Calculations on Co lattice sites left vacant at random in CoAl (cobalt aluminide) (No. 221) (6.1 per 100 lattice sites, or 12% of the Co sites) with DFT-PBEsol yield a shortest Co–Co distance of 2.67 Å, a d_min(Co–Al) of 2.37 Å and a shortest Al–Al distance of 2.63 Å.